DFT results

crystal  case  theory  remark  d_avg of the bonds involved in the stretching mode [Å]
otherwise H-covered Si(110)  band of the Si-H stretch of SiH bonded to three Si (4 modes per cell) at the reacting site after the step SiHCl3(g) → SiCl3* + H* (at two bonded surface atoms (bare Si and bare Si)), 1.3 nm² cell  DFT (PBEsol)  the product may have lower forms  1.505